First-principles data

r2SCAN gives YSr [P4/nmm] a site moments (Sr) of -0.06 μB.
r2SCAN+rVV10 gives YbEu2N2 [P-3m1] a site moments (Yb) of -0.59 μB and a site moments (N) of -0.12 μB.
r2SCAN predicts that PuCe4O10 [I4/mmm] has a site moments (Pu) of 3.61 μB.
r2SCAN predicts that Pu2CN4 [P-3m1] has a site moments (Pu) of 3.66 μB.